Calculated properties

Crystal; Symmetry; System; Theory; Remark; Result
m-ZrO2; -; Ta_Zr–La_Zr center, in its lowest form at each charge; HSE06; "the supercell may bias an open shell's anisotropy; it may have changed its form; not checked against measurements"; (0/-1) charge transition level above the VBM at -2% biaxial strain in the (001) plane 4.949 eV
ZnO; -; Al_Zn–Ag_Zn center, in its lowest form at each charge; HSE06; "it may have changed its form; not checked against measurements"; (+1/0) charge transition level above the VBM at -2% biaxial strain in the (001) plane 0.770 eV
HfZrO4; Pc; Al on Hf's site next to Ta on Hf's site, an ordered alloy, in its lowest form at each charge; HSE06; "the supercell may bias an open shell's anisotropy; it may have changed its form; not checked against measurements"; (0/-1) charge transition level above the VBM at -2% biaxial strain in the (001) plane 5.009 eV